Computed values

[LDA] In (I4/mmm), (100) surface, 15.4 Å film (remark: doubtful: it includes the strain energy of another functional's geometry): surface energy γ = 0.56 J/m² [measured: In (I4/mmm): mean surface energy 0.674 J/m² (high temperature, near melting point)]